Calculated properties

Crystal, Symmetry, Case, Method, Surface energy σ [J m⁻²]
tetragonal Pd2Al, No. 139, (110) surface plane, r²SCAN, 1.53